DFT results

CH2C(CH2)O* on Ir(111) by rev-vdW-DF2 => sum of net atomic Bader charges over the adsorbate -0.40 e, work function shift on adsorption at 1 adsorbate per 1.03 nm² -0.53 eV, highest harmonic wavenumber of the adsorbate 3079 cm^-1
Ti(NMe2)4 adsorbed on bare bixbyite Y2O3(111), coverage 0.52 per nm², intact by r2SCAN+rVV10 => adsorbate charge state from Bader charge analysis (net charge, electron gain negative) -0.23 e, change in vacuum level on adsorption -0.27 eV